Computed values

crystal; space group; functional; net magnetization [μB per atom]
Mo; P63/mmc; r²SCAN; 0.00